formula; case; theory; remark; result
TiN (100), bare; "reaction Mo(CO)6 → Mo(CO)5* + CO* at a full inhibitor layer of pyridine (bound by pyridine → C5H4N* + ½ H2; 4.5 per nm²), less one molecule per cell,, A = 1.78 nm², P = 10 Pa"; transition-state theory on rev-vdW-DF2//r2SCAN+rVV10; "not checked against measurements; with estimated vibrations"; log10 of the backward rate constant (s⁻¹) at 250 °C 5.3
clean (100) surface of copper; "reaction Ru(EtCp)2 → C14H17Ru* + H* (by C-H scission; Ru(EtCp)2 = bis(ethylcyclopentadienyl)ruthenium) at a full inhibitor layer of butanethiol (bound by BuSH → C4H9S* + ½ H2; 5.9 per nm²), less one molecule per cell,, A = 1.01 nm², P = 10 Pa"; transition-state theory on rev-vdW-DF2//r2SCAN+rVV10; "not checked against measurements; a higher saddle may lie on the way; a surface atom is drawn up, over an unknown barrier; the reference layer relaxed to a lower form; with estimated vibrations"; log10 of the backward rate constant (s⁻¹) at 250 °C 4.7
clean (0001) surface of ruthenium; "reaction TiI4 → TiI3* + I* at a full inhibitor layer of aniline (bound by aniline → C6H6N* + ½ H2; 1.9 per nm²), A = 1.57 nm², P = 10 Pa"; transition-state theory on r2SCAN+rVV10; "not checked against measurements; from a constrained structure, not a true saddle; other bonds change too; the inhibitors move aside, over an unknown barrier; with estimated vibrations"; "log10 of the backward rate constant (s⁻¹) at 400 °C 12.1; log10 γ (γ = reaction probability per collision) at 400 °C 0.0"
W(110), with half a layer of O in threefold hollows (2×1); "reaction C3H9Si* → CH3* + C2H6Si* at a full inhibitor layer of (dimethylamino)trimethylsilane (bound by SiMe3(NMe2) → SiC3H9* + C2H6N*; 1.2 per nm²), 1.70 nm² cell"; transition-state theory on rev-vdW-DF2//r2SCAN+rVV10; "r2SCAN+rVV10 missed its lab check on layers' densities and losses; the products may lie far above their lowest places; with estimated vibrations"; log10 of the backward rate constant (s⁻¹) at 250 °C 1.8